PBE0-D3(BJ) run on gas-phase reaction SiMe3(OiPr) → SiMe3(OH) + propene finished: magnitude of the transition state's imaginary frequency = 1790 cm-1, C-H distance in the transition state (breaking bond) = 1.317 Å, O-C distance in the transition state (breaking bond) = 2.018 Å, O-H distance in the transition state (forming bond) = 1.337 Å
PBE0-D3(BJ) run on the gas-phase reaction Li(OtBu) → Li(OH) + Me2C=CH2 finished: magnitude of the transition state's imaginary frequency = 1229 cm-1, C-H distance in the transition state (breaking bond) = 1.601 Å, O-C distance in the transition state (breaking bond) = 1.510 Å, O-H distance in the transition state (forming bond) = 1.113 Å
PBE0-D3(BJ) run on the gas-phase reaction InCl2(O2CH) → InHCl2 + CO2 finished: magnitude of the transition state's imaginary frequency = 563 cm-1, C-H distance in the transition state (breaking bond) = 1.479 Å, In-O distance in the transition state (breaking bond) = 2.235 Å, In-H distance in the transition state (forming bond) = 1.883 Å
PBE0-D3(BJ) run on gas-phase reaction InMe2(NHMe) → InHMe2 + HN=CH2 finished: magnitude of the transition state's imaginary frequency = 634 cm-1, C-H distance in the transition state (breaking bond) = 1.743 Å, In-N distance in the transition state (breaking bond) = 2.328 Å, In-H distance in the transition state (forming bond) = 1.893 Å
PBE0-D3(BJ) run on gas-phase reaction Bi(OEt)3 + H2O → Bi(OH)(OEt)2 + EtOH finished: magnitude of the transition state's imaginary frequency = 690 cm-1, O-H distance in the transition state (breaking bond) = 1.290 Å, Bi-O distance in the transition state (breaking bond) = 2.290 Å, O-H distance in the transition state (forming bond) = 1.136 Å, Bi-O distance in the transition state (forming bond) = 2.298 Å
PBE0-D3(BJ) run on gas-phase reaction Ti(MeCp)(NMe2)3 → Ti(MeCp)H(NMe2)2 + MeN=CH2 finished: magnitude of the transition state's imaginary frequency = 182 cm-1, C-H distance in the transition state (breaking bond) = 1.831 Å, Ti-N distance in the transition state (breaking bond) = 2.841 Å, Ti-H distance in the transition state (forming bond) = 1.753 Å
PBE0-D3(BJ) run on gas-phase reaction Sn(hmds)2 + NH3 → Sn(NH2)(hmds) + SiMe3(NHSiMe3), hmds: bis(trimethylsilyl)amido finished: magnitude of the transition state's imaginary frequency = 1295 cm-1, N-H distance in the transition state (breaking bond) = 1.304 Å, Sn-N distance in the transition state (breaking bond) = 2.411 Å, N-H distance in the transition state (forming bond) = 1.291 Å, Sn-N distance in the transition state (forming bond) = 2.222 Å
PBE0-D3(BJ) run on the gas-phase reaction AlH3 + NH3 → AlH2(NH2) + H2 finished: magnitude of the transition state's imaginary frequency = 1279 cm-1, N-H distance in the transition state (breaking bond) = 1.405 Å, Al-H distance in the transition state (breaking bond) = 1.811 Å, H-H distance in the transition state (forming bond) = 1.004 Å, Al-N distance in the transition state (forming bond) = 1.900 Å
PBE0-D3(BJ) run on gas-phase reaction RuF3 + H2 → RuHF2 + HF finished: magnitude of the transition state's imaginary frequency = 1057 cm-1, H-H distance in the transition state (breaking bond) = 1.058 Å, Ru-F distance in the transition state (breaking bond) = 2.056 Å, F-H distance in the transition state (forming bond) = 1.169 Å, Ru-H distance in the transition state (forming bond) = 1.760 Å
PBE0-D3(BJ) run on the gas-phase reaction TiCl3(NHiPr) → TiHCl3 + HN=CMe2 finished: magnitude of the transition state's imaginary frequency = 192 cm-1, C-H distance in the transition state (breaking bond) = 1.969 Å, Ti-N distance in the transition state (breaking bond) = 2.141 Å, Ti-H distance in the transition state (forming bond) = 1.697 Å
PBE0-D3(BJ) run on the gas-phase reaction HfCp2(NMe2)2 → HfCp2H(NMe2) + MeN=CH2 finished: magnitude of the transition state's imaginary frequency = 156 cm-1, C-H distance in the transition state (breaking bond) = 1.877 Å, Hf-N distance in the transition state (breaking bond) = 2.904 Å, Hf-H distance in the transition state (forming bond) = 1.856 Å
PBE0-D3(BJ) run on gas-phase reaction Hf(MeCp)2Me(OMe) + H2O → Hf(MeCp)Me(OH)(OMe) + MeCpH finished: magnitude of the transition state's imaginary frequency = 969 cm-1, O-H distance in the transition state (breaking bond) = 1.312 Å, Hf-C distance in the transition state (breaking bond) = 3.770 Å, C-H distance in the transition state (forming bond) = 1.321 Å, Hf-O distance in the transition state (forming bond) = 2.107 Å
PBE0-D3(BJ) run on gas-phase reaction Sn(OMe)4 → SnH(OMe)3 + HCHO finished: magnitude of the transition state's imaginary frequency = 620 cm-1, C-H distance in the transition state (breaking bond) = 1.532 Å, Sn-O distance in the transition state (breaking bond) = 2.331 Å, Sn-H distance in the transition state (forming bond) = 1.846 Å
PBE0-D3(BJ) run on gas-phase reaction W(NEt2)5 → W(NHEt)(NEt2)4 + C2H4 finished: magnitude of the transition state's imaginary frequency = 916 cm-1, C-H distance in the transition state (breaking bond) = 1.690 Å, N-C distance in the transition state (breaking bond) = 1.531 Å, N-H distance in the transition state (forming bond) = 1.152 Å
PBE0-D3(BJ) run on gas-phase reaction SiH3(NHMe) → SiH4 + HN=CH2 finished: magnitude of the transition state's imaginary frequency = 917 cm-1, C-H distance in the transition state (breaking bond) = 1.991 Å, Si-N distance in the transition state (breaking bond) = 1.824 Å, Si-H distance in the transition state (forming bond) = 1.763 Å
PBE0-D3(BJ) run on gas-phase reaction Nb((CH3)3CN)(N(CH3)2)3 → NbH((CH3)3CN)(N(CH3)2)2 + CH3NCH2 finished: magnitude of the transition state's imaginary frequency = 130 cm-1, C-H distance in the transition state (breaking bond) = 2.136 Å, Nb-N distance in the transition state (breaking bond) = 2.462 Å, Nb-H distance in the transition state (forming bond) = 1.87 Å
PBE0-D3(BJ) run on the gas-phase reaction AlMe2(OEt) → AlHMe2 + MeCHO finished: magnitude of the transition state's imaginary frequency = 182 cm-1, C-H distance in the transition state (breaking bond) = 2.219 Å, Al-O distance in the transition state (breaking bond) = 1.995 Å, Al-H distance in the transition state (forming bond) = 1.653 Å
PBE0-D3(BJ) run on gas-phase reaction Cu(acac)2 + HF → CuF(acac) + Hacac, acac: acetylacetonato finished: magnitude of the transition state's imaginary frequency = 86 cm-1, F-H distance in the transition state (breaking bond) = 1.003 Å, Cu-O distance in the transition state (breaking bond) = 2.409 Å, O-H distance in the transition state (forming bond) = 1.406 Å, Cu-F distance in the transition state (forming bond) = 2.126 Å
PBE0-D3(BJ) run on the gas-phase reaction AsBr3 + H2O → AsBr2(OH) + HBr finished: magnitude of the transition state's imaginary frequency = 436 cm-1, O-H distance in the transition state (breaking bond) = 1.171 Å, As-Br distance in the transition state (breaking bond) = 3.014 Å, Br-H distance in the transition state (forming bond) = 1.727 Å, As-O distance in the transition state (forming bond) = 1.908 Å
PBE0-D3(BJ) run on the gas-phase reaction TiBr4 + H2 → TiHBr3 + HBr finished: magnitude of the transition state's imaginary frequency = 76 cm-1, H-H distance in the transition state (breaking bond) = 1.406 Å, Ti-Br distance in the transition state (breaking bond) = 3.277 Å, Br-H distance in the transition state (forming bond) = 1.479 Å, Ti-H distance in the transition state (forming bond) = 1.703 Å
PBE0-D3(BJ) run on gas-phase reaction In(OMe)3 + H2O → In(OH)(OMe)2 + MeOH finished: magnitude of the transition state's imaginary frequency = 867 cm-1, O-H distance in the transition state (breaking bond) = 1.194 Å, In-O distance in the transition state (breaking bond) = 2.141 Å, O-H distance in the transition state (forming bond) = 1.241 Å, In-O distance in the transition state (forming bond) = 2.173 Å
PBE0-D3(BJ) run on gas-phase reaction SnCl3(NHtBu) → SnCl3(NH2) + Me2C=CH2 finished: magnitude of the transition state's imaginary frequency = 1325 cm-1, C-H distance in the transition state (breaking bond) = 1.242 Å, N-C distance in the transition state (breaking bond) = 2.330 Å, N-H distance in the transition state (forming bond) = 1.523 Å
PBE0-D3(BJ) run on the gas-phase reaction SiH3OCH(CH2N(CH3)2)(CH3) → Hdmap + SiH2, Hdmap: 1-dimethylamino-2-propanol finished: magnitude of the transition state's imaginary frequency = 679 cm-1, Si-H distance in the transition state (breaking bond) = 1.547 Å, Si-O distance in the transition state (breaking bond) = 2.843 Å, O-H distance in the transition state (forming bond) = 1.632 Å
PBE0-D3(BJ) run on gas-phase reaction Ba(NEtMe)2 → BaH(NEtMe) + MeN=CHMe finished: magnitude of the transition state's imaginary frequency = 116 cm-1, C-H distance in the transition state (breaking bond) = 2.610 Å, Ba-N distance in the transition state (breaking bond) = 2.757 Å, Ba-H distance in the transition state (forming bond) = 2.344 Å
PBE0-D3(BJ) run on gas-phase reaction SiF3(OEt) → SiHF3 + MeCHO finished: magnitude of the transition state's imaginary frequency = 505 cm-1, C-H distance in the transition state (breaking bond) = 1.664 Å, Si-O distance in the transition state (breaking bond) = 1.923 Å, Si-H distance in the transition state (forming bond) = 1.567 Å
PBE0-D3(BJ) run on gas-phase reaction SeH(NiPr2) → Se + HNiPr2 finished: magnitude of the transition state's imaginary frequency = 1477 cm-1, Se-H distance in the transition state (breaking bond) = 1.567 Å, Se-N distance in the transition state (breaking bond) = 2.005 Å, N-H distance in the transition state (forming bond) = 1.445 Å
PBE0-D3(BJ) run on the gas-phase reaction Si(nPr)(OMe)3 + NH3 → Si(NH2)(OMe)3 + C3H8 finished: magnitude of the transition state's imaginary frequency = 1400 cm-1, N-H distance in the transition state (breaking bond) = 1.331 Å, Si-C distance in the transition state (breaking bond) = 2.292 Å, C-H distance in the transition state (forming bond) = 1.356 Å, Si-N distance in the transition state (forming bond) = 1.860 Å
PBE0-D3(BJ) run on the gas-phase reaction Sb(NMe2)3 → SbH(NMe2)2 + MeN=CH2 finished: magnitude of the transition state's imaginary frequency = 188 cm-1, C-H distance in the transition state (breaking bond) = 1.269 Å, Sb-N distance in the transition state (breaking bond) = 2.726 Å, Sb-H distance in the transition state (forming bond) = 2.058 Å
PBE0-D3(BJ) run on gas-phase reaction Mo(NtBu)2H(NMe2) → Mo(NtBu)2 + HNMe2 finished: magnitude of the transition state's imaginary frequency = 1160 cm-1, Mo-H distance in the transition state (breaking bond) = 1.808 Å, Mo-N distance in the transition state (breaking bond) = 2.068 Å, N-H distance in the transition state (forming bond) = 1.323 Å
PBE0-D3(BJ) run on gas-phase reaction AlH2(NMe2) → AlH3 + MeN=CH2 finished: magnitude of the transition state's imaginary frequency = 490 cm-1, C-H distance in the transition state (breaking bond) = 1.873 Å, Al-N distance in the transition state (breaking bond) = 2.001 Å, Al-H distance in the transition state (forming bond) = 1.691 Å
PBE0-D3(BJ) run on the gas-phase reaction Al(N(CH3)2)2(iPr-amd) → Al(CH3CH(CH3)NC(CH2)NCH(CH3)CH3)(N(CH3)2) + HN(CH3)2, iPr-amd: N,N'-diisopropylacetamidinate finished: magnitude of the transition state's imaginary frequency = 1428 cm-1, C-H distance in the transition state (breaking bond) = 1.468 Å, Al-N distance in the transition state (breaking bond) = 1.932 Å, N-H distance in the transition state (forming bond) = 1.385 Å
PBE0-D3(BJ) run on the gas-phase reaction RuI3 + NH3 → RuI2(NH2) + HI finished: magnitude of the transition state's imaginary frequency = 429 cm-1, N-H distance in the transition state (breaking bond) = 2.058 Å, Ru-I distance in the transition state (breaking bond) = 2.864 Å, I-H distance in the transition state (forming bond) = 1.648 Å, Ru-N distance in the transition state (forming bond) = 1.960 Å